transition-state theory on RPBE with r2SCAN+rVV10's prefactor gives Al adatom (single) on Al(111), top layer Al_3Ga in composition (remark: not checked against measurements; the added element's arrangement is assumed; only a scale, as the barrier is under 3 kT) a site-to-site jump frequency per path along the easiest direction at 250 °C of 2.3e+11 s⁻¹ and a site-to-site jump frequency per path along the easiest direction at 400 °C of 4.1e+11 s⁻¹.
transition-state theory on rev-vdW-DF2 with r2SCAN+rVV10's prefactor predicts that a single S adatom on bare CoSi2(111), ending in a Si-Co-Si trilayer (remark: the same calculation in r2SCAN+rVV10 missed its lab check on barriers) has a site-to-site jump frequency per path along the easiest direction at 25 °C of 1.7e+06 s⁻¹, a site-to-site jump frequency per path along the easiest direction at 100 °C of 3.2e+07 s⁻¹, a site-to-site jump frequency per path along the easiest direction at 250 °C of 8.9e+08 s⁻¹ and a site-to-site jump frequency per path along the easiest direction at 400 °C of 5.6e+09 s⁻¹.